r2SCAN meta-GGA gives TiNbB2 [Amm2, #38] (remark: doubtful: the average over energy may be far from the value at the Fermi level itself, and can even change the other way) a density of states within about 0.4 eV of the Fermi level of 0.378 states/eV per atom.
r2SCAN+rVV10 predicts that FeB-type HfSi [Pnma, #62] has a density of states within about 0.2 eV of the Fermi level of 0.208 states/eV per atom.